First-principles data

We ran DFT (r2SCAN) on CdB2H8 [P42nm] and found that its ΔHf is -0.03 eV per atom. We ran DFT (PBEsol) on the (001) surface of rock-salt CaSe [Fm-3m] (11.8 Å film) and found that its nearest-neighbor distance averaged over all atoms is 2.901 Å, its height difference between the highest and lowest nuclei in the film is 8.905 Å and its closest atom–atom distance is 2.867 Å. We ran PW91 on orthorhombic CoPt2Ni2 [Imm2, #44] (remark: doubtful: it includes the strain energy of another functional's geometry) and found that its ΔHf is -0.01 eV per atom. We ran MACE-MPA-0 (machine-learned potential) on an atomically thin sheet of ZrTeSe and found that its mixing enthalpy ΔH_mix with respect to ZrSe2 and ZrTe2 in the same 2D structure is 14.42 meV per atom. We ran DFT (r2SCAN) on a neutral C vacancy (4-fold site) in InAl3C3 [P-6m2] (28-atom cell) and found that its mean radial displacement of the defect's first coordination shell (positive outward) is 0.157 Å and its maximum host-atom displacement Δr_max is 0.281 Å. When a neutral vacant Au site in rhombohedral AuInSe2 [R3m, #160] (supercell size: 28 atoms) is calculated with revTPSS (remark: doubtful: the average over energy may be far from the value at the Fermi level itself, and can even change the other way), the N(E) within ~0.4 eV of EF is 0.202 states/eV per atom. Experiment gives MgF2 (P42/mnm) a formation enthalpy of -1124.2 kJ/mol (sellaite, 298.15 K). We ran DFT-LDA on rutile MgF2 [P42/mnm] (remark: doubtful: it includes the strain energy of another functional's geometry) and found that its ΔHf is -3.76 eV per atom. When tetragonal Ru2CoPtAl4(110) [P4/mmm, #123] (10.5 Å thick) is calculated with DFT (PBEsol), the N(E) within ~0.2 eV of EF is 0.621 states/eV per atom. When F substituting for O (next to 1 Ti) in BaPbTi2O6 [I4mm] (1 in 18) is calculated with AM05 (remark: doubtful: it includes the strain energy of another functional's geometry), the substitution energy E_sub is -0.91 eV. We ran DFT (PBE) on a neutral Ti vacancy in FeB-type TiSi [Pnma] (32-atom cell) and found that its N(E) within ~0.4 eV of EF is 0.504 states/eV per atom. We ran r²SCAN+D3(BJ) on a Cl-for-S substitution (site 3 of 3) in trigonal WMo3S3Se5 [P3m1, #156] (1 out of 9) and found that its substitution energy E_sub is 1.17 eV. We ran DFT (PBE) on hexagonal HfTaN2(11-20) [P-6m2, #187] (7.5 Å thick) and found that its calculated band-gap energy is 0.00 eV.